Relaxed structures from a DFT study of the ligand transfer F* + HCOOH → HCOO* + HF, which hands HCOO to a top Zn atom (originally bonded to 5 F) on ZnF2(110)

They can include metastable forms and reference structures, such as a clean host or a free molecule. Learned potentials proposed many of the starting structures, and made any amorphous part.

A slab (CF96H2O2Zn48), relaxed in r2SCAN+rVV10 with the first 40 atoms held:
149
Lattice="13.2354 0 0 6.6177 12.4841 0 0 0 25" pbc="T T F"
F 0.038 0 6
F 6.654 0 6
F 6.655 3.121 6
F 13.273 3.121 6
F 6.655 6.242 6
F 13.272 6.242 6
F 6.656 9.364 6
F 13.272 9.363 6
F 4.474 1.561 6.997
F 11.092 1.561 6.997
F 4.474 4.682 6.997
F 11.091 4.682 6.997
F 4.474 7.803 6.997
F 11.091 7.803 6.997
F 11.091 10.924 6.997
F 17.709 10.924 6.997
Zn 6.56 1.561 7.133
Zn 13.178 1.561 7.133
Zn 6.56 4.682 7.133
Zn 13.178 4.682 7.133
Zn 6.56 7.803 7.133
Zn 13.178 7.803 7.133
Zn 6.56 10.924 7.133
Zn 13.178 10.924 7.133
F 2.024 1.561 7.246
F 8.642 1.561 7.245
F 8.642 4.682 7.246
F 15.259 4.682 7.246
F 8.642 7.803 7.246
F 15.259 7.803 7.245
F 8.642 10.924 7.246
F 15.259 10.924 7.246
Zn 3.267 0 7.311
Zn 9.885 0 7.311
Zn 3.267 3.121 7.311
Zn 9.884 3.121 7.311
Zn 9.884 6.242 7.311
Zn 16.502 6.242 7.311
Zn 9.884 9.363 7.311
Zn 16.502 9.363 7.311
F 6.463 -0.001 8.558
F 13.081 0.001 8.558
F 6.466 3.123 8.56
F 13.082 3.126 8.556
F 6.465 6.242 8.562
F 13.081 6.243 8.558
F 6.466 9.362 8.56
F 13.083 9.359 8.556
F 3.404 0.003 9.26
F 3.393 3.12 9.265
F 10.02 3.151 9.267
F 3.39 6.242 9.265
F 10.015 6.242 9.286
F 10.02 9.333 9.267
F 16.628 9.365 9.265
F 16.639 12.482 9.26
F 1.323 1.557 10.438
F 7.936 1.559 10.437
F 7.936 10.926 10.437
F 14.559 10.928 10.438
Zn 9.926 1.565 10.528
Zn 13.232 3.114 10.546
F 7.938 4.688 10.477
F 14.553 4.684 10.459
F 7.938 7.797 10.477
F 14.553 7.8 10.459
Zn 13.232 9.371 10.546
Zn 9.926 10.919 10.528
Zn 6.617 0.003 10.563
Zn 3.308 1.56 10.562
Zn 6.618 3.122 10.56
Zn 3.306 4.68 10.556
Zn 9.925 4.707 10.619
Zn 6.609 6.242 10.564
Zn 13.229 6.243 10.552
Zn 9.926 7.778 10.62
Zn 16.542 7.804 10.556
Zn 6.618 9.363 10.56
Zn 16.544 10.925 10.562
Zn 6.617 12.482 10.563
F 5.292 1.559 10.669
F 11.915 1.556 10.661
F 5.289 4.676 10.66
F 11.923 4.683 10.694
F 5.289 7.808 10.66
F 11.923 7.802 10.694
F 11.916 10.929 10.661
F 18.527 10.926 10.669
F 9.835 0.005 11.846
F 9.846 3.092 11.832
F 9.846 9.393 11.832
F 9.835 12.48 11.846
F 3.215 3.124 11.858
F 9.88 6.242 11.948
F 16.461 6.242 11.853
F 16.45 9.361 11.858
F 13.4 3.087 12.546
F 13.401 9.398 12.546
F 0.143 0.003 12.568
F 6.725 3.101 12.559
F 6.69 6.242 12.561
F 13.399 6.242 12.577
F 6.725 9.383 12.559
F 13.379 12.482 12.568
Zn 3.347 0.006 13.796
Zn 3.344 3.124 13.81
Zn 9.967 3.104 13.781
F 11.244 4.625 13.848
Zn 3.365 6.242 13.801
F 11.244 7.86 13.846
Zn 9.967 9.38 13.781
Zn 16.58 9.36 13.809
Zn 16.583 12.478 13.797
F 11.216 1.55 13.901
F 4.586 1.56 13.894
Zn 13.287 4.648 13.906
F 4.581 4.675 13.923
F 4.581 7.809 13.923
Zn 13.287 7.836 13.907
F 11.216 10.935 13.9
F 17.822 10.924 13.893
Zn 6.671 1.562 13.991
Zn 13.29 1.552 14.006
F 8.731 4.617 13.985
Zn 6.682 4.679 13.986
Zn 9.977 6.243 13.991
Zn 6.682 7.806 13.986
F 8.731 7.867 13.985
Zn 6.671 10.922 13.992
Zn 13.29 10.932 14.006
F 8.756 1.542 14.113
F 2.137 1.569 14.123
F 15.356 4.698 14.102
F 15.356 7.786 14.103
F 8.757 10.942 14.113
F 15.373 10.915 14.124
F 6.592 0.005 15.14
F 6.584 3.119 15.132
F 13.23 3.141 15.122
F 6.61 6.242 15.122
F 13.17 6.242 15.125
F 13.229 9.343 15.122
F 6.582 9.365 15.132
F 19.828 12.479 15.141
O 9.925 6.245 15.989
H 12.333 6.229 16.353
C 10.537 6.23 17.054
O 11.814 6.221 17.223
H 9.983 6.222 17.997

A slab (CF96H2O2Zn48), relaxed in r2SCAN+rVV10 with the first 40 atoms held:
149
Lattice="13.2354 0 0 6.6177 12.4841 0 0 0 25" pbc="T T F"
F 0.038 0 6
F 6.654 0 6
F 6.655 3.121 6
F 13.273 3.121 6
F 6.655 6.242 6
F 13.272 6.242 6
F 6.656 9.364 6
F 13.272 9.363 6
F 4.474 1.561 6.997
F 11.092 1.561 6.997
F 4.474 4.682 6.997
F 11.091 4.682 6.997
F 4.474 7.803 6.997
F 11.091 7.803 6.997
F 11.091 10.924 6.997
F 17.709 10.924 6.997
Zn 6.56 1.561 7.133
Zn 13.178 1.561 7.133
Zn 6.56 4.682 7.133
Zn 13.178 4.682 7.133
Zn 6.56 7.803 7.133
Zn 13.178 7.803 7.133
Zn 6.56 10.924 7.133
Zn 13.178 10.924 7.133
F 2.024 1.561 7.246
F 8.642 1.561 7.245
F 8.642 4.682 7.246
F 15.259 4.682 7.246
F 8.642 7.803 7.246
F 15.259 7.803 7.245
F 8.642 10.924 7.246
F 15.259 10.924 7.246
Zn 3.267 0 7.311
Zn 9.885 0 7.311
Zn 3.267 3.121 7.311
Zn 9.884 3.121 7.311
Zn 9.884 6.242 7.311
Zn 16.502 6.242 7.311
Zn 9.884 9.363 7.311
Zn 16.502 9.363 7.311
F 6.474 0.006 8.557
F 6.473 3.124 8.557
F 13.093 3.12 8.559
F 6.471 6.234 8.555
F 13.091 6.242 8.559
F 6.482 9.363 8.561
F 13.097 9.369 8.558
F 19.707 12.482 8.558
F 3.381 0 9.265
F 9.986 0.005 9.265
F 3.384 3.121 9.267
F 9.964 3.151 9.277
F 3.382 6.238 9.267
F 9.967 6.218 9.281
F 9.989 9.356 9.264
F 16.602 9.368 9.266
F 1.315 1.559 10.469
F 7.912 1.564 10.502
Zn 9.916 1.569 10.547
Zn 6.593 3.114 10.546
F 14.548 4.681 10.475
Zn 6.586 6.256 10.54
F 7.921 7.799 10.496
F 14.551 7.798 10.475
F 7.928 10.931 10.481
F 14.547 10.923 10.478
Zn 13.219 0.001 10.563
Zn 3.293 1.56 10.559
F 5.278 1.553 10.64
F 11.908 1.555 10.633
Zn 13.215 3.119 10.562
Zn 3.291 4.681 10.559
F 7.906 4.682 10.557
Zn 13.208 6.24 10.562
F 5.272 7.824 10.605
Zn 9.92 7.795 10.567
F 11.915 7.815 10.629
Zn 16.528 7.803 10.559
Zn 6.607 9.368 10.568
Zn 13.227 9.362 10.565
Zn 9.917 10.927 10.552
F 11.903 10.922 10.639
Zn 16.535 10.921 10.561
F 18.518 10.924 10.645
Zn 13.218 12.476 10.553
F 5.28 4.671 10.65
Zn 9.906 4.689 10.664
F 11.904 4.675 10.655
F 9.855 9.386 11.84
F 16.471 12.477 11.846
F 3.248 0.009 11.867
F 3.244 3.121 11.867
F 9.89 3.062 11.869
F 16.497 6.238 11.868
F 9.948 6.299 11.888
F 16.477 9.355 11.869
F 6.515 6.315 12.541
F 0.073 0.003 12.571
F 6.555 3.061 12.587
F 13.364 3.098 12.562
F 13.349 6.248 12.56
F 6.673 9.376 12.575
F 13.332 9.367 12.573
F 13.288 12.453 12.563
F 8.609 4.725 13.516
Zn 3.326 0.002 13.821
Zn 3.273 3.117 13.816
F 11.193 4.633 13.797
Zn 6.616 4.696 13.813
Zn 3.324 6.238 13.819
Zn 9.935 9.371 13.793
Zn 16.558 9.354 13.823
Zn 16.568 12.483 13.795
Zn 6.62 1.517 13.949
Zn 9.884 3.152 13.867
Zn 9.968 6.239 13.909
F 11.189 7.852 13.934
F 17.796 10.908 13.941
F 8.673 1.528 14.017
F 4.56 1.591 14.021
F 11.146 1.559 13.982
Zn 13.227 1.553 13.998
F 4.57 4.651 14.006
Zn 13.233 4.673 13.972
F 4.564 7.78 14.033
Zn 6.654 7.792 14.017
F 8.697 7.837 13.984
Zn 13.249 7.799 13.999
Zn 6.64 10.911 14.002
F 11.182 10.937 13.952
Zn 13.263 10.91 14.011
F 2.099 1.543 14.091
F 15.34 4.693 14.089
F 15.341 7.8 14.078
F 8.721 10.93 14.087
F 15.345 10.929 14.09
F 6.578 0.008 15.146
F 13.218 3.119 15.129
F 6.731 6.147 15.11
F 13.175 6.227 15.121
F 19.809 12.473 15.138
F 6.782 3.135 15.184
F 6.586 9.346 15.155
F 13.239 9.358 15.152
H 8.082 3.331 15.78
O 9.046 3.71 15.847
O 9.716 5.845 15.922
C 9.007 4.949 16.329
H 8.291 5.099 17.145

A slab (CF96H2O2Zn48), relaxed in r2SCAN+rVV10 with the first 40 atoms held:
149
Lattice="13.2354 0 0 6.6177 12.4841 0 0 0 25" pbc="T T F"
F 0.038 0 6
F 6.654 0 6
F 6.655 3.121 6
F 13.273 3.121 6
F 6.655 6.242 6
F 13.272 6.242 6
F 6.656 9.364 6
F 13.272 9.363 6
F 4.474 1.561 6.997
F 11.092 1.561 6.997
F 4.474 4.682 6.997
F 11.091 4.682 6.997
F 4.474 7.803 6.997
F 11.091 7.803 6.997
F 11.091 10.924 6.997
F 17.709 10.924 6.997
Zn 6.56 1.561 7.133
Zn 13.178 1.561 7.133
Zn 6.56 4.682 7.133
Zn 13.178 4.682 7.133
Zn 6.56 7.803 7.133
Zn 13.178 7.803 7.133
Zn 6.56 10.924 7.133
Zn 13.178 10.924 7.133
F 2.024 1.561 7.246
F 8.642 1.561 7.245
F 8.642 4.682 7.246
F 15.259 4.682 7.246
F 8.642 7.803 7.246
F 15.259 7.803 7.245
F 8.642 10.924 7.246
F 15.259 10.924 7.246
Zn 3.267 0 7.311
Zn 9.885 0 7.311
Zn 3.267 3.121 7.311
Zn 9.884 3.121 7.311
Zn 9.884 6.242 7.311
Zn 16.502 6.242 7.311
Zn 9.884 9.363 7.311
Zn 16.502 9.363 7.311
F 13.077 0.005 8.561
F 6.461 3.124 8.558
F 13.084 3.122 8.556
F 6.461 6.242 8.56
F 13.081 6.239 8.552
F 6.463 9.366 8.562
F 13.078 9.364 8.558
F 13.074 12.482 8.557
F 3.401 -0.001 9.265
F 3.397 3.12 9.265
F 10.028 3.149 9.268
F 3.399 6.24 9.266
F 10.019 6.231 9.28
F 10.018 9.352 9.267
F 16.644 9.364 9.264
F 16.654 12.481 9.259
F 1.324 1.561 10.443
F 7.932 1.553 10.422
F 14.565 7.812 10.419
F 7.938 10.929 10.438
F 14.557 10.924 10.436
Zn 9.927 1.563 10.527
Zn 13.238 3.118 10.548
F 7.938 4.685 10.475
F 14.559 4.675 10.453
Zn 13.236 6.252 10.534
F 7.935 7.803 10.451
Zn 6.616 -0.001 10.559
Zn 3.311 1.559 10.557
Zn 6.622 3.119 10.554
Zn 3.312 4.68 10.556
Zn 9.931 4.7 10.632
Zn 6.616 6.244 10.559
Zn 9.924 7.793 10.588
Zn 16.546 7.801 10.559
Zn 6.621 9.364 10.566
Zn 13.235 9.367 10.561
Zn 9.926 10.924 10.551
Zn 16.544 10.916 10.556
Zn 6.617 12.481 10.56
F 5.292 1.557 10.667
F 11.923 1.566 10.689
F 5.294 4.678 10.668
F 11.932 4.676 10.691
F 5.292 7.808 10.668
F 11.919 7.809 10.671
F 11.912 10.927 10.679
F 18.532 10.924 10.684
F 9.796 3.076 11.829
F 9.824 9.385 11.848
F 16.442 12.477 11.831
F 3.211 0.009 11.863
F 3.229 3.121 11.86
F 16.462 6.237 11.862
F 9.843 6.276 11.908
F 16.457 9.356 11.86
F 13.458 6.292 12.517
F 6.759 0.003 12.565
F 6.704 3.096 12.558
F 13.468 3.09 12.578
F 6.703 6.255 12.56
F 6.766 9.37 12.57
F 13.406 9.38 12.562
F 6.787 12.477 12.564
F 11.267 4.634 13.554
Zn 3.333 0.014 13.814
F 11.227 1.522 13.808
Zn 3.356 3.126 13.806
Zn 9.966 3.09 13.789
Zn 13.293 4.722 13.84
Zn 3.356 6.24 13.811
F 11.254 7.859 13.832
Zn 16.603 9.35 13.812
Zn 9.968 9.375 13.799
Zn 16.58 12.461 13.779
F 4.576 1.563 13.933
F 8.746 4.648 13.933
F 4.589 4.684 13.938
Zn 6.69 4.686 13.949
Zn 10.062 6.24 13.927
F 4.608 7.794 13.921
F 11.207 10.94 13.893
F 17.838 10.918 13.891
Zn 6.678 1.563 13.995
Zn 13.275 1.57 13.967
Zn 6.71 7.803 14.003
Zn 13.301 7.826 13.994
Zn 6.678 10.932 14
Zn 13.291 10.932 13.99
F 8.76 1.521 14.103
F 15.356 4.667 14.118
F 8.78 7.824 14.095
F 15.387 7.792 14.137
F 8.755 10.946 14.136
F 15.383 10.904 14.113
F 2.11 1.597 14.16
F 6.589 0.006 15.133
F 13.203 0.036 15.129
F 6.655 3.137 15.127
F 12.95 3.211 15.127
F 6.663 6.225 15.129
F 13.181 6.214 15.066
F 6.596 9.371 15.135
F 13.234 9.378 15.139
H 11.556 3.596 15.703
O 10.265 5.753 15.942
O 10.598 3.512 16.039
C 9.97 4.645 16.344
H 9.106 4.458 16.99

A slab (CF95HO2Zn48), relaxed in r2SCAN+rVV10 with the first 40 atoms held:
147
Lattice="13.2354 0 0 6.6177 12.4841 0 0 0 25" pbc="T T F"
F 0.038 0 6
F 6.654 0 6
F 6.655 3.121 6
F 13.273 3.121 6
F 6.655 6.242 6
F 13.272 6.242 6
F 6.656 9.364 6
F 13.272 9.363 6
F 4.474 1.561 6.997
F 11.092 1.561 6.997
F 4.474 4.682 6.997
F 11.091 4.682 6.997
F 4.474 7.803 6.997
F 11.091 7.803 6.997
F 11.091 10.924 6.997
F 17.709 10.924 6.997
Zn 6.56 1.561 7.133
Zn 13.178 1.561 7.133
Zn 6.56 4.682 7.133
Zn 13.178 4.682 7.133
Zn 6.56 7.803 7.133
Zn 13.178 7.803 7.133
Zn 6.56 10.924 7.133
Zn 13.178 10.924 7.133
F 2.024 1.561 7.246
F 8.642 1.561 7.245
F 8.642 4.682 7.246
F 15.259 4.682 7.246
F 8.642 7.803 7.246
F 15.259 7.803 7.245
F 8.642 10.924 7.246
F 15.259 10.924 7.246
Zn 3.267 0 7.311
Zn 9.885 0 7.311
Zn 3.267 3.121 7.311
Zn 9.884 3.121 7.311
Zn 9.884 6.242 7.311
Zn 16.502 6.242 7.311
Zn 9.884 9.363 7.311
Zn 16.502 9.363 7.311
F 13.087 3.142 8.541
F 13.079 9.344 8.541
F 6.466 -0.001 8.552
F 6.467 3.127 8.557
F 6.466 6.241 8.557
F 13.091 6.245 8.56
F 6.465 9.361 8.554
F 19.7 12.48 8.553
F 10.003 0.021 9.262
F 3.347 3.131 9.269
F 10.011 3.167 9.292
F 3.333 6.244 9.27
F 10.03 6.21 9.294
F 10.032 9.331 9.267
F 16.586 9.359 9.267
F 10.004 12.475 9.261
F 1.322 1.531 10.392
F 7.933 10.909 10.448
F 14.549 10.942 10.406
F 7.922 1.573 10.466
Zn 13.219 3.084 10.497
F 7.93 4.689 10.518
F 14.526 4.704 10.547
Zn 13.207 6.246 10.545
F 7.928 7.799 10.464
F 14.527 7.789 10.532
Zn 13.224 9.398 10.499
Zn 9.917 10.918 10.547
Zn 16.535 10.931 10.547
Zn 6.608 0.018 10.564
F 11.914 1.534 10.622
Zn 3.296 1.555 10.561
F 5.271 1.558 10.621
Zn 9.916 1.585 10.581
Zn 6.601 3.129 10.556
Zn 3.294 4.681 10.564
F 5.268 4.688 10.617
Zn 6.602 6.245 10.555
F 5.268 7.813 10.616
Zn 9.922 7.777 10.583
Zn 16.529 7.806 10.563
Zn 6.606 9.354 10.557
F 11.904 10.941 10.622
F 18.519 10.911 10.648
Zn 6.609 12.465 10.565
Zn 9.918 4.681 10.726
F 11.947 4.687 10.733
F 11.945 7.805 10.733
F 9.878 9.379 11.841
F 16.449 12.461 11.835
F 3.209 3.123 11.868
F 9.909 3.062 11.921
F 16.463 6.246 11.865
F 9.895 6.306 11.92
F 16.43 9.359 11.867
F 9.837 12.483 11.859
F 13.467 2.938 12.466
F 6.571 3.099 12.542
F 6.558 6.289 12.544
F 13.393 9.521 12.487
F 6.699 0.007 12.571
F 6.698 9.357 12.557
F 6.753 12.445 12.571
F 13.397 6.284 12.74
F 8.636 4.678 13.624
F 11.339 4.703 13.576
Zn 13.27 4.5 13.657
Zn 13.264 7.992 13.726
Zn 9.962 0.008 13.79
Zn 3.312 3.112 13.823
Zn 3.339 6.245 13.81
Zn 9.973 9.353 13.799
Zn 16.553 9.37 13.821
Zn 9.952 12.479 13.814
F 11.231 1.513 13.875
F 4.559 1.553 13.935
Zn 6.658 4.685 13.943
F 11.284 7.827 13.897
F 11.211 10.916 13.932
F 17.809 10.918 13.902
F 8.714 1.506 14.003
Zn 13.254 1.494 14.041
Zn 6.666 1.592 13.999
Zn 9.958 3.155 13.983
F 4.513 4.668 13.991
Zn 9.934 6.191 13.977
F 4.52 7.818 13.991
Zn 6.671 7.798 13.99
F 8.743 7.855 14.009
Zn 6.66 10.896 13.992
Zn 13.28 11.004 14.035
F 2.11 1.563 14.139
F 15.267 4.724 14.068
F 15.275 7.767 14.102
F 8.752 10.923 14.089
F 15.353 10.917 14.126
F 13.223 3.178 15.04
F 6.606 3.156 15.121
F 6.611 6.23 15.107
F 6.582 9.345 15.134
F 13.251 9.343 15.075
F 6.564 0.048 15.174
F 6.615 12.434 15.172
O 10.032 3.557 15.881
O 10.114 5.824 15.878
C 10.09 4.687 16.423
H 10.129 4.688 17.522

A slab (CF96H2O2Zn48), relaxed in r2SCAN+rVV10 with the first 40 atoms held:
149
Lattice="13.2354 0 0 6.6177 12.4841 0 0 0 25" pbc="T T F"
F 0.038 0 6
F 6.654 0 6
F 6.655 3.121 6
F 13.273 3.121 6
F 6.655 6.242 6
F 13.272 6.242 6
F 6.656 9.364 6
F 13.272 9.363 6
F 4.474 1.561 6.997
F 11.092 1.561 6.997
F 4.474 4.682 6.997
F 11.091 4.682 6.997
F 4.474 7.803 6.997
F 11.091 7.803 6.997
F 11.091 10.924 6.997
F 17.709 10.924 6.997
Zn 6.56 1.561 7.133
Zn 13.178 1.561 7.133
Zn 6.56 4.682 7.133
Zn 13.178 4.682 7.133
Zn 6.56 7.803 7.133
Zn 13.178 7.803 7.133
Zn 6.56 10.924 7.133
Zn 13.178 10.924 7.133
F 2.024 1.561 7.246
F 8.642 1.561 7.245
F 8.642 4.682 7.246
F 15.259 4.682 7.246
F 8.642 7.803 7.246
F 15.259 7.803 7.245
F 8.642 10.924 7.246
F 15.259 10.924 7.246
Zn 3.267 0 7.311
Zn 9.885 0 7.311
Zn 3.267 3.121 7.311
Zn 9.884 3.121 7.311
Zn 9.884 6.242 7.311
Zn 16.502 6.242 7.311
Zn 9.884 9.363 7.311
Zn 16.502 9.363 7.311
F 6.454 0 8.548
F 13.082 3.143 8.541
F 13.072 9.341 8.541
F 6.458 9.356 8.549
F 19.687 12.479 8.55
F 6.462 3.134 8.551
F 6.461 6.241 8.555
F 13.086 6.245 8.56
F 10.024 0.027 9.258
F 3.371 3.154 9.269
F 10.02 3.169 9.294
F 3.361 6.244 9.284
F 10.037 6.21 9.295
F 10.041 9.327 9.269
F 16.612 9.337 9.266
F 10.024 12.469 9.256
F 1.322 1.526 10.36
F 7.933 1.562 10.426
F 7.941 10.918 10.411
F 14.548 10.947 10.372
Zn 3.299 1.553 10.534
Zn 6.615 3.12 10.533
Zn 13.234 3.087 10.497
F 7.938 4.693 10.509
F 14.532 4.709 10.541
Zn 6.616 6.246 10.544
Zn 13.22 6.246 10.546
F 7.936 7.797 10.451
F 14.533 7.785 10.522
Zn 6.618 9.363 10.537
Zn 13.238 9.395 10.499
Zn 9.922 10.913 10.549
Zn 16.538 10.934 10.521
Zn 6.611 0.015 10.562
F 11.918 1.543 10.638
F 5.278 1.558 10.624
Zn 9.921 1.59 10.586
Zn 3.307 4.696 10.606
Zn 9.933 7.775 10.585
Zn 16.542 7.794 10.603
F 11.909 10.934 10.636
Zn 6.611 12.469 10.563
F 5.292 4.693 10.665
Zn 9.931 4.682 10.719
F 11.955 4.69 10.738
F 5.291 7.808 10.662
F 11.952 7.8 10.748
F 18.526 10.913 10.654
F 3.169 3.091 11.836
F 9.86 9.371 11.847
F 16.388 9.393 11.833
F 9.83 12.479 11.848
F 16.439 12.464 11.826
F 9.879 3.074 11.93
F 16.434 6.248 11.913
F 9.888 6.301 11.928
F 13.492 2.937 12.463
F 6.678 3.046 12.511
F 6.795 9.406 12.528
F 13.415 9.522 12.487
F 6.728 0.003 12.569
F 6.68 6.29 12.564
F 6.782 12.45 12.568
F 13.419 6.286 12.769
F 11.364 4.689 13.553
Zn 13.31 4.497 13.664
F 4.587 4.603 13.704
F 8.637 4.707 13.712
F 4.597 7.89 13.71
Zn 13.302 7.998 13.737
Zn 9.97 0.015 13.78
F 11.246 1.516 13.847
Zn 3.325 3.097 13.788
Zn 6.656 4.649 13.84
Zn 9.97 9.342 13.802
Zn 16.567 9.387 13.785
Zn 9.966 12.47 13.803
F 4.581 1.542 13.9
Zn 3.383 6.248 13.908
Zn 6.68 7.838 13.89
F 11.296 7.837 13.883
F 11.22 10.909 13.908
F 17.829 10.933 13.872
F 8.73 1.517 14.041
Zn 13.271 1.494 14.035
Zn 6.682 1.586 14.008
Zn 9.981 3.158 13.987
Zn 9.996 6.191 13.978
Zn 6.672 10.907 13.996
Zn 13.292 11.004 14.031
F 2.128 1.546 14.145
F 15.311 4.682 14.075
F 8.737 7.828 14.056
F 15.316 7.813 14.107
F 8.764 10.911 14.12
F 15.368 10.932 14.133
F 13.223 3.173 15.04
F 6.579 3.186 15.096
F 6.376 6.238 15.132
F 6.562 9.322 15.107
F 13.246 9.35 15.078
F 6.564 0.046 15.177
F 6.616 12.437 15.174
H 5.132 6.237 15.622
F 4.128 6.24 15.798
O 10.095 3.555 15.885
O 10.217 5.82 15.878
C 10.194 4.683 16.424
H 10.272 4.684 17.521
